Computed values

Calculations on Er2Rh12Ge7 (space group P-6) with DFT (r2SCAN) (remark: 4f moments left out) yield a magnetic moment of 0.00 Bohr magnetons per atom.
With DFT (r2SCAN), we obtain for the Zr2CN(001) surface (space group P4/mmm) a surface energy per unit area of 1.65 J/m^2.
Calculations on the (001) surface of Tl2SeO4 (space group Pnma) with DFT (r2SCAN) yield a surface energy per unit area of 0.12 J/m^2.
With r2SCAN+rVV10, we obtain for the LaSi3N5(100) surface (space group P212121) (remark: about 0.8 eV more on a face of like energy) a χ (semilocal DFT) of 0.79 eV and a VBM depth below vacuum (semi-local functional) of 4.49 eV.